According to DFT-PBEsol, Ta2ZrC2Si [I4mm] has an average volume per atom of 13.9 Å³/atom.